P2O3 (phosphorus trioxide) in P2_1, neutral oxygen vacancy defect / HSE06+D3 / vacancy formation energy of the most electronegative element 2.80 eV / total magnetic moment difference (cell with one vacancy minus perfect cell) 0.00 Bohr magnetons